Q: What does r2SCAN+rVV10+SOC give for In on the Ga site (In$_{Ga}$) in Al$_2$GaSb$_3$ (#3) (substituted fraction x = 1/4) (remark: doubtful: it includes the strain energy of another functional's geometry)?
A: The ΔE$_{sub}$ is 0.05 eV.